Simulation summary

formula & space group & theory & remark & formation energy [eV per atom] \\
\hline
tetragonal CoPb2 & I4/mcm, no. 140 & PET-OMat-S (machine-learned potential) & - & 0.3 \\
tetragonal Sr2CaZn3 & P4/mmm, no. 123 & LDA & doubtful: it includes the strain energy of another functional's geometry & -0.2 \\
TaAgCu4 & F-43m & r2SCAN & - & 0.1 \\
orthorhombic Sc4Se3O4 & Amm2, no. 38 & MACE-MPA-0 (machine-learned potential) & - & -2.8 \\